Computed values

## Nb6PtSn (space group Pm-3)
r²SCAN results
site moments (Nb): 0.11 μB
site moments (Pt): 0.13 μB

## Cs3Ag2PuBr9 (space group P-3m1)
r2SCAN+rVV10 results
net moment: 0.00 μB/atom